According to r2SCAN, a (3 1 0) slab of Fe5SiN6 (C2) has a surface formation energy of 1.74 J/m^2.
At the r2SCAN level, a (1 3 1) slab of Ca2CdO3 (C2/c) shows a surface formation energy of 0.77 J/m^2.
According to r2SCAN, a (23-50) slab of AcI3 (P63/m) has a surface formation energy of 0.10 J/m^2.
At the r2SCAN level, the (1-10) surface of Y3AgO6 (P-1) shows a surface formation energy of 0.92 J/m^2.
At the r2SCAN level, a (0 0 1) slab of LaCeN3 (Cmcm) shows a surface formation energy of 0.86 J/m^2.
According to r2SCAN, a (2 1 0) slab of AcCoSi (P213) (spin-restricted) has a surface formation energy of 1.29 J/m^2.
According to r2SCAN+rVV10, a (1 1 0) slab of InAlP2 (Pna21) has a surface formation energy of 0.91 J/m^2.
According to r2SCAN+U+rVV10, a (1 0 0) slab of CuSiO3 (P4/m) has a surface formation energy of 0.19 J/m^2.
According to r2SCAN, a (0001) slab of Ag16BiTa15O48 (R-3) (remark: may be polar) has a surface formation energy of 1.25 J/m^2.
According to r2SCAN, a (1 0 1) slab of CaGa4 (I4/mmm) has a surface formation energy of 0.73 J/m^2.
At the r2SCAN level, a (2 1 1) slab of Nb3Ag (Pm-3n) shows a surface formation energy of 2.08 J/m^2.
At the r2SCAN level, a (1 0 0) slab of Ca2Al2S5 (C2/c) shows a surface formation energy of 0.32 J/m^2.
According to r2SCAN, the (001) surface of KLi2P (Pmmn) has a surface formation energy of 0.41 J/m^2.
According to r2SCAN, the (100) surface of BaSrAlNbO6 (F-43m) has a surface formation energy of 1.28 J/m^2.
According to r2SCAN, a (0 0 1) slab of Mg2ZrRh2 (I4/mmm) has a surface formation energy of 0.66 J/m^2.
According to r2SCAN, a (1 0 1) slab of LiCu15InB15S32 (P-4) has a surface formation energy of 0.40 J/m^2.
At the r2SCAN level, the (10-2) surface of FeCoSi2 (P21) shows a surface formation energy of 2.26 J/m^2.
According to PBEsol, the (010) surface of Ni10In2Pb3Sn4Ge10 (Amm2) (another cut, no spin) has a surface formation energy of 0.40 J/m^2.
At the r2SCAN level, a (0 1 1) slab of CsBiMo2O8 (Pccm) shows a surface formation energy of 0.24 J/m^2.
At the r2SCAN level, the (011) surface of CuAl (Pmma) shows a surface formation energy of 0.93 J/m^2.
According to r2SCAN, a (1 2 0) slab of Mg5Ag4Ga2 (Pbam) has a surface formation energy of 0.87 J/m^2.
At the r2SCAN+rVV10 level, a (4 1 0) slab of KSc3O5 (Pnma) shows a surface formation energy of 1.01 J/m^2.
According to r2SCAN, a (11-20) slab of NaBa2SrCdAsS3 (R3m) has a surface formation energy of 0.68 J/m^2.
According to r2SCAN+rVV10, the (102) surface of CuBe2GaTe4 (I-42m) has a surface formation energy of 0.54 J/m^2.